Calculated properties

gas-phase NH₂⁺ formation via e⁻ + SiF₃(NH₂) → SiF₃ + NH₂⁺ + 2e⁻ by CCSD(T)//ωB97X-D3(BJ) (remark: not checked against measurements) → thermochemical threshold energy at 0 K 16.24 eV
freestanding HfO₂ membrane with (001) faces and 3 cation layers, derived from the monoclinic P21/c polymorph, bare by r2SCAN on r2SCAN+rVV10 geometries (remark: not checked against measurements; it may have no barrier to the lower form; only metastable) → surface energy (mean of both faces) 1.99 J/m2, energy relative to the bulk monoclinic (P21/c) phase 1090.8 meV per cation, magnitude of the difference between its faces' vacuum levels 0.24 eV
zinc-blende InP, point defect Ca_In, charge -1, no free-carrier scattering by HSE06 (partly with r2SCAN force constants) + T-matrix and Boltzmann transport (remark: the same calculation in r2SCAN missed its lab check on dopants that give free carriers; the defect's scattering is probably a little low) → lattice thermal conductivity at 300 K (1e17 defects/cm³) 71.2 W/(m K), lattice thermal conductivity at 300 K (1e18 defects/cm³) 67.3 W/(m K), lattice thermal conductivity at 300 K (1e19 defects/cm³) 49.1 W/(m K), lattice thermal conductivity at 300 K (1e20 defects/cm³) 24.8 W/(m K), lattice thermal conductivity at 300 K (1e21 defects/cm³) 9.61 W/(m K)
Ni₂Si [#62], V_Ni-V_Si divacancy by RPBE (remark: the same calculation in r2SCAN missed its lab check on diffusion in compounds; a lower path may exist) → migration barrier (along c) 0.91 eV, activation energy of diffusion, formation plus migration (along c, stoichiometric crystal at 300 °C) 2.50 eV, migration barrier counted from the lowest metastable state on its path (along c) 0.85 eV
diamond cubic Si [Fd-3m], In on Si's site, charge 0, spin 1/2, about Cs symmetry, nucleus: In with 4 Si at 2.52 to 2.60 Å, part of the defect, 2.6 Å from the atom with the most spin by r2SCAN on HSE06 geometries (remark: the cell is far too small for this state; the isotropic part lacks core polarization; in a test radical the isotropic part was over 25% off the all-electron value) → isotropic ¹¹⁵In hyperfine coupling a -65.6 MHz, axial ¹¹⁵In hyperfine coupling b (A∥ = a + 2b) 37.1 MHz
ZnP₄ [#92] by RPBE//rev-vdW-DF2 (remark: not checked against measurements) → harmonic enthalpy of formation at 298 K (from solid Zn and black phosphorus) -0.124 eV/atom
H2O2 adsorbed on Cu(111) by rev-vdW-DF2 (remark: this method missed its lab check) → adsorption energy (negative if bound) -0.38 eV, formation energy (against H2O(g) and H2(g)) 3.06 eV
cubic BAs [F-43m], Li migration by the interstitial mechanism, path: the lowest for long-range travel, charge +1 by DFT (PBEsol) (remark: not checked against measurements) → migration barrier 1.36 eV, migration volume (positive if pressure raises the barrier) 2.7 Å³, slope of the migration barrier with tensile biaxial strain in the (001) plane -35 meV/%, slope of the migration barrier with tensile strain under uniaxial stress along [110] (minimum over orientations) -40 meV/%, slope of the migration barrier with tensile strain under uniaxial stress along [110] (maximum over orientations) 6 meV/%